crystal; case; functional; remark; result
amorphous HfO2 with 6.7 OH per nm²; "(cyclopentadienyl)tris(dimethylamido)zirconium adsorbed on a full inhibitor layer of aniline (bound by aniline + OH* → C6H6N* + H2O; 4.2 per nm²), 1.19 nm² cell, gas at 10 Pa"; transition-state theory on rev-vdW-DF2//r²SCAN+rVV10; "not checked against measurements; one patch of a glass that a learned potential made; with estimated vibrations"; log10(equilibrium coverage) of the molecularly adsorbed species at 250 °C, as a fraction of sites and with reactions neglected -9.7
clean TiN(100) surface; "reaction Ru(tmm)(CO)3 → Ru(tmm)(CO)2* + CO* (Ru(tmm)(CO)3 = tricarbonyl(trimethylenemethane)ruthenium) at a full inhibitor layer of 1,2-ethanedithiol (bound by ethanedithiol → C2H5S2* + ½ H2; 3.4 per nm²), lateral cell area: 1.78 nm²"; optB88-vdW//r²SCAN+rVV10; "not checked against measurements; an unconfirmed saddle; the reference layer relaxed to a lower form"; "TS energy relative to separated reactants 1.12 eV; TS energy on the inhibited surface relative to that on the uninhibited surface, each at its best site 1.70 eV"